w-InN(10-10) surface, 6.1 Å thin film | r2SCAN | mean distance to the nearest neighbour: 2.070 Å | distance between the film's outermost nuclei: 4.110 Å | shortest distance between two atoms: 2.047 Å
MgPt2In3 in R3m | r2SCAN | density of states within about 0.4 eV of the Fermi level: 0.359 states/eV per atom
Li5NCl2 in R-3m, C substituting for N, 1 in 4 | PBE0 | calculated widest gap near the Fermi level: 1.460 eV | calculated gap between filled and empty levels: 0.000 eV | net spin moment of the cell: 1 μB | largest spin moment on one atom: 0.374 μB
Ga1 In3 P4 in Cm, no. 8 | PBE+D4 | mean electron mass: 0.07 electron masses
Cr2 Cs3 F12 V1 in Amm2, no. 38 | PET-OMat-S (machine-learned potential) | volume: 18.6 Å³ per atom
Mo2 Se3 Te1, ultrathin sheet | PBE0@PBE (remark: doubtful) | ionization potential: 5.46 eV
C1 Mn1 S1 V1 in P3m1, no. 156, substitutional N on the C site (N_C) (next to 6 V), 12.5% N-doped | PBEsol | density of states within about 0.4 eV of the Fermi level: 0.721 states/eV per atom | spin polarisation near the Fermi level: 7.07 % | net spin moment of the cell: 13.84 μB | largest spin moment on one atom: 1.945 μB
Ni(110) surface in Fm-3m, no. 225, 14.7 Å thin film | PBEsol | mean distance to the nearest neighbour: 2.406 Å | distance between the film's outermost nuclei: 13.28 Å | shortest distance between two atoms: 2.361 Å
Mg3P2 in P-3m1 | HSE06 | calculated widest gap near the Fermi level: 1.810 eV | calculated gap between filled and empty levels: 1.810 eV [measured: Mg3P2 (Ia-3): band gap = 1.6 eV (approximate value)]
K4 Se1 Te1(11-20) surface in R-3m, no. 166, 8.3 Å thin film | HSE06@PBE | calculated smallest direct gap: 2.396 eV
Ge2 Hf1 O16 Si1 Sn4 in Fmmm, no. 69, neutral Si-on-Sn antisite defect (Si_Sn) (site 2 of 2), 24-atom cell, μ_i = μ_i(pure element) | PET-OMat-S+D3(BJ) (machine-learned potential) | defect formation energy: -2.28 eV
WMoGe2Si2, (100) film, about 8 Å thick (on the ordered crystal's own axes) | LDA (VWN) | density of states within about 0.2 eV of the Fermi level: 0.676 states/eV per atom
Ge1 Si1 Ti2(010) surface in P2_1/m, no. 11, 9.1 Å thin film | PBEsol | density of states within about 0.2 eV of the Fermi level: 0.542 states/eV per atom
In2 N3 Sc1 in Immm, no. 71 | PET-OMat-S (machine-learned potential) | volume: 12.6 Å³ per atom
Hf1 O4 Ti1 in I4_1/a, no. 88 | HSE06 | calculated band gap: 4.87 eV [measured: Hf1 O4 Ti1 (orthorhombic, Pbcn): optical gap = 3.42 eV (film, annealed, indirect allowed transition, XPS Hf:Ti 0.38:0.62, optical absorption)]
I1 P1 Pt1 in P3m1, no. 156, ultrathin sheet, 1 layer thick | PW91 (remark: doubtful: it includes the strain energy of another functional's geometry) | energy of formation: -0.12 eV per atom
In2S2Se in C2 | rVV10 (remark: doubtful: it includes the strain energy of another functional's geometry) | energy of formation: -0.56 eV per atom
NiZnS4 in P21/c, (010) surface, 8.6 Å film | r2SCAN | density of states within about 0.2 eV of the Fermi level: 0.460 states/eV per atom
Be2 Ca1 Ge2 in Cmme, no. 67, substitutional In on the Ge site (In_Ge) (4-fold site), 1 out of 12 | PBE | density of states within about 0.4 eV of the Fermi level: 0.162 states/eV per atom
Si4 Ti1 V1(010) surface in Amm2, no. 38, 8.6 Å thin film | rVV10 | density of states within about 0.2 eV of the Fermi level: 0.565 states/eV per atom
Bi1 Sb5 Te9 in Cm, no. 8, ultrathin sheet, 1 layer thick | r²SCAN+D3(BJ) | hole mass (harmonic mean over directions): 0.479 m_e
Ga2 N5 Sc2 Y1 in R-3m, no. 166, substitutional Al on the Ga site (Al_Ga), 1 out of 6 | LDA (remark: doubtful: it includes the strain energy of another functional's geometry) | substitution energy: -2.23 eV
Hg1 Mg6 Sn1 in P4/mmm, no. 123, substitutional Zn on the Sn site (Zn_Sn), 1 out of 4 | PBE | substitution energy: 0.49 eV
Ga5AlP6 in P3m1 | PBE | lattice constant a: 3.884 Å | lattice constant c: 19.18 Å